stumpflite (PtSb) | vdW-DF-C09 | average DOS within approximately ±0.2 eV of the Fermi level: 0.481 states/eV per atom | mean carrier speed at the Fermi energy: 7.506 10⁵ m/s
InGa3Al2As5N in Cm | DFT (PBE) | volume: 22 Å^3/atom
MgPbSeTe in R3m, (11-20) surface, 6.4 Å film | DFT (r2SCAN) | conduction band minimum below the vacuum level: 3.8 eV
palladium monosilicide (PdSi) in Pmmn, (001) surface, 20.0 Å film | DFT (PBEsol) | calculated band gap: 0.0 eV [expt.: bulk PdSi (B31, Pnma): band gap = 0 eV (a metal, no gap)]
SnGeBi4Te8 in C2/m | vdW-DF-C09 | harmonic mean of the directional hole effective masses: 0.080 mₑ
HfW in Cmmm, (100) surface, 6.7 Å film | DFT (PBE) | average DOS within approximately ±0.2 eV of the Fermi level: 1.465 states/eV per atom
Cd2GeSiO6 in R3 | DFT (PBEsol) | single-crystal elastic constant C44: 36.41 GPa | Γ-point frequency of the computational cell's topmost phonon branch: 715.4 cm^-1 | VRH Poisson's ratio: 0.345 | longitudinal wave speed c_L in a polycrystal: 6.328 km s⁻¹ | speed of sound (shear waves, polycrystal): 3.079 km s⁻¹ | Θ_D (elastic): 464.4 K
luzonite-type Ga3InP4 in P-43m, Zn_Ga, 1 in 12 | DFT (PBEsol) | a: 5.540 angstrom | average bond length at the dopant site (4 nearest neighbors): 2.352 angstrom | volumetric strain based on volume per atom: -0.412 %